First-principles data

formula, case, theory, remark, ν̃_harm [cm⁻¹]
α-cristobalite SiO2(101) with a single-silanol density of 4.9 nm⁻², "band of the bend of OH bonded to Si (mixed with the Si-O stretch of OH bonded to Si; motion of the slab's own bonds; the higher in wavenumber of 2 such; one mode per cell) at the reacting site after the step Mg-O-H* + HfCl4 → Mg-O-HfCl3* + HCl (earlier: MgCp2 binds at O-H and loses Cp as CpH, then H2O replaces the grafted group's Cp with OH, releasing CpH), in-plane cell area of 1.6 nm²", r2SCAN+rVV10, such values missed their lab check in r2SCAN+rVV10; the product may have lower forms, 965